Calculated properties

hexagonal NbH2 (P6_3mc); DFT (r2SCAN); formation energy: -0.24 eV per atom
hexagonal ThPtSi (P6_3mc); DFT (r2SCAN); formation energy: -1.25 eV per atom
orthorhombic IrSn4 (Ccce); DFT (r2SCAN); formation energy: -0.15 eV per atom
trigonal InGaPS (P-3m1); r2SCAN+rVV10; formation energy: -0.55 eV per atom
hexagonal Sc2CO (P6_3/mmc); DFT (r2SCAN); formation energy: -2.03 eV per atom
orthorhombic BiAsO3 (Pna2_1); DFT (PBEsol); formation energy: -1.25 eV per atom
triclinic RbTaMoO6 (P1); DFT (r2SCAN); formation energy: -2.58 eV per atom
Li5H4F (R3m); DFT (r2SCAN); formation energy: -0.97 eV per atom
tetragonal BeNH (P4/nmm); DFT (r2SCAN); formation energy: -0.87 eV per atom
trigonal KSb3Te2 (P-3m1); DFT (r2SCAN); formation energy: -0.33 eV per atom
ilmenite-type MgGeO3 (R-3); hybrid DFT (HSE06); formation energy: -2.20 eV per atom; vs lab value: MgGeO3 (phase not stated): formation enthalpy -1208.3 kJ/mol (298 K)
rhombohedral Sr2W2O3N3 (R-3m); DFT (r2SCAN); formation energy: -1.94 eV per atom